DFT results

Task: estimate the DFT-r2SCAN result for KTa(PO₄)₂ in R-3.
Answer: net moment 0.00 μB/atom

Q: What does DFT-PBE give for La₆SnSb in Fm-3m?
A: The net moment is 0.00 μB/atom.

Q: What does DFT-PBEsol give for RbGeCl₃ in R3m?
A: The net moment is 0.00 μB/atom.

Q: What does r2SCAN+rVV10 give for Rb₂SnCl₄ in C2/m?
A: The net moment is 0.00 μB/atom.

Task: estimate the optB86b-vdW result for Ta₂TcSbS₆ in Amm2.
Answer: net moment 0.00 μB/atom

Q: What does DFT-PBEsol give for Sm₃TaO₇ in Ama2 (remark: 4f moments left out)?
A: The net moment is 0.00 μB/atom.

Q: What does r2SCAN+rVV10 give for CsSi₄(SeH)₃Se₇ in P-1?
A: The net moment is 0.00 μB/atom.

Q: What does DFT-r2SCAN give for Ta₃Al in Pm-3n?
A: The net moment is 0.00 μB/atom.

Q: What does DFT-r2SCAN give for CaBrCl in Pca21?
A: The net moment is 0.00 μB/atom.

Q: What does DFT-r2SCAN give for Mg2Pt5Zn3 in Pmmm?
A: The net moment is 0.00 μB/atom.

Q: What does r2SCAN+rVV10 give for Ge₂SbTe₂I₃ in R3m?
A: The net moment is 0.00 μB/atom.

Q: What does DFT-HSE06 give for PON in Pnma?
A: The net moment is 0.00 μB/atom.

Task: estimate the DFT-r2SCAN result for Ni7Cu2Be3Si2 in R-3m.
Answer: net moment 0.00 μB/atom

Q: What does DFT-PBEsol give for ThBeSi in I4₁md?
A: The net moment is 0.00 μB/atom.

Task: estimate the r2SCAN+rVV10 result for RbBaBiBr₂ in P4/nmm.
Answer: net moment 0.00 μB/atom

Task: estimate the DFT-PBEsol result for PaRh2Cu in P4/mmm.
Answer: net moment 0.00 μB/atom

Task: estimate the r2SCAN+rVV10 result for ordered In₀.₂₅Ga₀.₇₅As₀.₂₅P₀.₇₅ in Cm.
Answer: net moment 0.00 μB/atom

Q: What does HSE06+D3 give for CuSbPoI2 in P3m1?
A: The net moment is 0.00 μB/atom.

Task: estimate the r2SCAN+rVV10 result for Hg3In2Se6 in R3.
Answer: net moment 0.00 μB/atom

Task: estimate the DFT-r2SCAN result for TiSe₃ in Pmmn.
Answer: net moment 0.00 μB/atom

Task: estimate the r2SCAN+D4 result for β-oxalic acid (C₂H₂O₄).
Answer: net moment 0.00 μB/atom

Q: What does DFT-r2SCAN give for CuSi₄P₃ in Amm2?
A: The net moment is 0.00 μB/atom.

Q: What does DFT-r2SCAN give for SrMgBiH in P3m1?
A: The net moment is 0.00 μB/atom.

Task: estimate the DFT-r2SCAN result for LaPt2CdIn in I-4m2.
Answer: net moment 0.00 μB/atom